Computed values

* orthorhombic Pd5AuBi2 in Pmma: r²SCAN plasma frequency 4.42 eV, rms electron group velocity at EF 5.98 ×10⁵ m/s, resistivity–mean free path product (ρλ) 15.8 ×10⁻¹⁶ Ω m², minimum plasma frequency 3.45 eV, maximum plasma energy ħω_p 5.10 eV, resistivity × MFP along the best axis 11.9 ×10⁻¹⁶ Ω m²
* tetragonal Pt9In2Bi in P4/mmm: r²SCAN 5d orbital population per Pt atom (occupied states) 9.0, occupied Pt 5d band center relative to the Fermi level -3.20 eV, 5s orbital population per In atom (occupied states) 1.2, occupied In 5s band center relative to the Fermi level -6.44 eV, 5p orbital population per In atom (occupied states) 2.0, occupied In 5p band center relative to the Fermi level -4.86 eV
* trigonal Nb10Ge6S in P-31m: r²SCAN ρλ along the worst axis 23.9 ×10⁻¹⁶ Ω m²
* TaV4Mo5 in P4/mmm: r²SCAN D(EF) 0.66 per eV per atom
* tetragonal BaMgSi in P4/nmm: r²SCAN theoretical E_gap 0.00 eV
* Rb4TlI5 in Immm: r²SCAN+rVV10 me* 0.52 m_e
* tetragonal ScInSn2 in P4/mmm: r²SCAN interband contribution to ε2 at 3 eV 16, interband contribution to ε2 at 5 eV 7.2
* monoclinic Na2CeNp2S6 in C2/m: r²SCAN+rVV10 formation energy -1.92 eV per atom
* monoclinic LaY7O12 in C2/c: r²SCAN energy offset between the first and second valence bands 0.00 eV
* orthorhombic CaZrO3 in Pbam: r²SCAN elastic shear modulus 90.0 GPa, E-modulus 228 GPa, Poisson's ratio 0.27, calculated density 4.55 g/cc, bulk modulus −V(∂P/∂V) 162 GPa, A^U 0.08; vs experimental value: CaZrO3 (Pnma): Young's modulus 180 GPa (ceramic), bulk modulus 154 GPa; CaZrO3 (perovskite type, Pnma): density 4.621 g/cm³ (X-ray cell volume)
* tetragonal TiCuIn2 in P4/mmm: r²SCAN interband contribution to ε2 at 3 eV 15, interband contribution to ε2 at 5 eV 10
* monoclinic AgHgS in C2/m: r²SCAN+rVV10 hole band mass in a direction inclined at 8° to [100] 0.47 m_e, mh* (∥ b) 0.98 m_e, mh* (8° from c*) 1.6 m_e
* tetragonal Ca2Ag4Ga3Al in P-4m2: r²SCAN width of the hyperbolic frequency range 0.00 eV, average interband dielectric loss factor ε″ over the 800–2500 nm band 28
* monoclinic CeAm2TaO6 in P2_1/c: r²SCAN+U theoretical E_gap 0.86 eV
* 1T-VS2: r²SCAN+rVV10 formation energy -1.04 eV per atom
* orthorhombic KV(HPO3)2 in Cmc2_1: HSE06 theoretical E_gap 2.95 eV
* tetragonal Sr2ScPd4Ge3 in P-4m2: r²SCAN principal component of the electric field gradient at the strontium site 2.43 ×10²¹ V/m², asymmetry parameter of the electric field gradient at Sr 0.24, Sr quadrupolar coupling constant CQ (absolute value) 17.9 MHz, frequency of the uppermost Sr NQR line 2.97 MHz, principal component of the electric field gradient at the scandium site 3.02 ×10²¹ V/m², asymmetry parameter of the electric field gradient at Sc 0.00
* tetragonal Ni4PdPt3 in P4mm: r²SCAN dNN(Ni–Ni) 2.41 Å, shortest Ni–Pd distance 2.60 Å, shortest Ni–Pt distance 2.60 Å
* Pd4CuSn in C2/m: r²SCAN formation energy -0.33 eV per atom
* monoclinic C21H16O3 in P2_1: r²SCAN+rVV10 mh* (∥ b) 6.9 m_e, m*h,a 7.4 m_e
* rhombohedral CeAc3O6 in R-3: r²SCAN+U 5d orbital population per Ce atom (occupied states) 1.1, occupied Ce 5d band center relative to the valence band maximum -4.71 eV, 4f orbital population per Ce atom (occupied states) 1.2, occupied Ce 4f band center relative to the valence band maximum -0.54 eV, 6d orbital population per Ac atom (occupied states) 1.1, occupied Ac 6d band center relative to the valence band maximum -4.58 eV
* Mg13Al16 in I-43m: r²SCAN partial DOS of Al 3p states at EF per eV and Al atom 0.36
* monoclinic C7H9BrCuN in C2/c: r²SCAN+rVV10 electron effective mass at 25° from c* 1.6 m_e, effective mass of electrons along the crystallographic b axis 2.0 m_e, me* (4° from [10−1]) 2.6 m_e
* tetragonal HgMnAl4Se8 in P-4: r²SCAN+rVV10 shifted to the HSE06 gap theoretical absorption threshold measured from the band-gap energy 0.14 eV, energy at which direct absorption first reaches 10 per micrometre 3.47 eV, direct contribution to the absorption coefficient at 589 nm 0.00 per μm, ideal solar cell efficiency for a 0.5 μm thick absorber with direct absorption only 6.9 %